DFT results

With r²SCAN+SOC, we obtain for YSc3Ge8 [C222] (remark: doubtful: it includes the strain energy of another functional's geometry) a formation energy referenced to the I41/amd phases of YGe2 and ScGe2 of 13.69 meV/atom.

Calculations on Y3ScGe8 [C222] with HISS (remark: doubtful: it includes the strain energy of another functional's geometry) yield a formation energy referenced to the I41/amd phases of YGe2 and ScGe2 of 13.66 meV/atom.